When BaLu2O4 (Pnma, No. 62) (at 600 kelvin) is calculated with DFT-r2SCAN, the lattice thermal conductivity (κ_l) along [100] is 2.8 W/m·K, the κ_L along b is 5.2 W/m·K and the c-axis lattice thermal conductivity is 2.5 W/m·K.
When MgZnMnO4 (Imma, No. 74) (at 300 kelvin) is calculated with r²SCAN+U, the lattice thermal conductivity (κ_l) along [100] is 23 W/m·K, the κ_L along b is 17 W/m·K and the c-axis lattice thermal conductivity is 19 W/m·K.
We ran r²SCAN+U on distorted infinite-layer CaFeO2 (at 300 kelvin) and found that its lattice thermal conductivity (k_L) is 8.7 W/m·K, its lattice contribution to thermal conductivity in the isotopically pure limit is 8.7 W/m·K, its lattice thermal conductivity κ_L for 100 nm grains is 6.0 W/m·K, its lattice contribution to the thermal diffusivity is 3.2 mm²/s, its C_V is 2.69 MJ/(m³ K) and its anharmonic linewidth/frequency (heat-capacity-weighted, %) is 2.5.
We ran DFT-r2SCAN on Ti2Ni2InSb (I-42d) (at 300 K) and found that its lattice thermal conductivity (k_L) is 14 W/m·K, its lattice contribution to thermal conductivity in the isotopically pure limit is 14 W/m·K, its lattice thermal conductivity κ_L for 100 nm grains is 7.2 W/m·K, its lattice contribution to the thermal diffusivity is 6.4 mm²/s, its C_V is 2.23 MJ/(m³ K) and its anharmonic linewidth/frequency (heat-capacity-weighted, %) is 0.62.
When Hf2ZrPd4Sb4 (I-42m) (at 300 K) is calculated with DFT-r2SCAN, the lattice thermal conductivity (κ_l) along [100] is 7.4 W/m·K, the κ_L along b is 7.4 W/m·K and the c-axis lattice thermal conductivity is 6.7 W/m·K.
When Sc6TeO12 (R-3, No. 148) (at 300 kelvin) is calculated with DFT-r2SCAN, the lattice thermal conductivity (κ_l) along [100] is 6.7 W/m·K, the κ_L along b is 6.7 W/m·K and the c-axis lattice thermal conductivity is 9.4 W/m·K.
When CaNi2O4 (P2/c) (at 300 K) is calculated with r²SCAN+U, the lattice thermal conductivity (k_L) is 7.7 W/m·K, the lattice contribution to thermal conductivity in the isotopically pure limit is 7.8 W/m·K, the lattice thermal conductivity κ_L for 100 nm grains is 5.3 W/m·K, the lattice contribution to the thermal diffusivity is 2.7 mm²/s, the C_V is 2.81 MJ/(m³ K) and the anharmonic linewidth/frequency (heat-capacity-weighted, %) is 2.0.
We ran r²SCAN+U on MnSiO3 (Pbcn, No. 60) (at 300 kelvin) and found that its lattice thermal conductivity (k_L) is 2.3 W/m·K, its lattice contribution to thermal conductivity in the isotopically pure limit is 2.3 W/m·K, its lattice thermal conductivity κ_L for 100 nm grains is 2.1 W/m·K, its lattice contribution to the thermal diffusivity is 0.93 mm²/s, its C_V is 2.44 MJ/(m³ K) and its anharmonic linewidth/frequency (heat-capacity-weighted, %) is 3.5.
When GeSb2Se4 (R3m, No. 160) (at 300 kelvin) is calculated with r²SCAN+rVV10, the lattice thermal conductivity (k_L) is 1.3 W/m·K, the lattice contribution to thermal conductivity in the isotopically pure limit is 1.3 W/m·K, the lattice thermal conductivity κ_L for 100 nm grains is 1.2 W/m·K, the lattice contribution to the thermal diffusivity is 0.87 mm²/s, the C_V is 1.55 MJ/(m³ K) and the anharmonic linewidth/frequency (heat-capacity-weighted, %) is 5.5.
When BaMnO2Se (Cmcm, No. 63) (at 600 kelvin) is calculated with DFT-r2SCAN, the lattice thermal conductivity (k_L) is 4.1 W/m·K, the lattice contribution to thermal conductivity in the isotopically pure limit is 4.1 W/m·K, the lattice thermal conductivity κ_L for 100 nm grains is 3.6 W/m·K, the lattice contribution to the thermal diffusivity is 2.1 mm²/s, the C_V is 1.91 MJ/(m³ K) and the anharmonic linewidth/frequency (heat-capacity-weighted, %) is 3.8.
When WTe2 (P-6m2, No. 187) (at 600 kelvin) is calculated with r²SCAN+rVV10, the lattice thermal conductivity (κ_l) along [100] is 14 W/m·K, the κ_L along b is 14 W/m·K and the c-axis lattice thermal conductivity is 0.50 W/m·K.
We ran DFT-r2SCAN on CsDyMo2O8 (P2/c) (at 300 K) and found that its lattice thermal conductivity (k_L) is 1.1 W/m·K, its lattice contribution to thermal conductivity in the isotopically pure limit is 1.1 W/m·K, its lattice thermal conductivity κ_L for 100 nm grains is 1.1 W/m·K, its lattice contribution to the thermal diffusivity is 0.58 mm²/s, its C_V is 1.96 MJ/(m³ K) and its anharmonic linewidth/frequency (heat-capacity-weighted, %) is 3.6.